crystal & system & theory & remark & N 1s core-electron binding energy shift (ΔCEBE) relative to N coordinated by 2 C and one Hf in the free TDMAH molecule [eV] \\
\hline
amorphous HfO$_2$ surface at a coverage of 6.7 OH per nm² & N atom (in C4H13HfN2O; bonded to 2 C and Hf) of the adsorbed product of the step O-Hf(NMe2)3* + H2O → O-Hf(NMe2)2(OH)* + HNMe2 (earlier: Hf(NMe2)4 binds at O-H and loses NMe2 as HNMe2), adsorbate coverage of 0.84 per nm² & HSE06 ΔSCF on r²SCAN+rVV10 geometries & not checked against measurements; one small patch, and a learned potential made the glass; the product may have lower forms & -0.55 \\